Within ωB97M-V/SMD//B3LYP-D4, the intermediate in the aqueous cleavage of the Hf-O bond of Hf(OH)3-OTi(OH)3 (a cluster model of doped or mixed HfO2) by F⁻ (3 further explicit waters, etchant at 1 mol/L, a path on which the metal first binds the new group; at this point: with the bond whole and a new group other than water on the metal) is found to have a Hf-O Wiberg bond order (bond to the leaving group) of 0.61, an intrinsic atomic orbital charge on the central Hf of 1.72 e, an intrinsic atomic orbital charge on the leaving O of -0.77 e and a Hf-F Wiberg bond order (new bond) of 0.62.

Within ωB97M-V/SMD//B3LYP-D4, the first transition state in the aqueous cleavage of the Hf-O bond of Hf(OH)3-OY(OH)2(H2O) (a cluster model of doped or mixed HfO2) by HF with H3O⁺ (3 further explicit waters, etchant at 1 mol/L, its parts already together, a path on which the metal first binds the new group; at this point: Hf-F forms) is found to have a Hf-O Wiberg bond order (bond to the leaving group) of 0.52.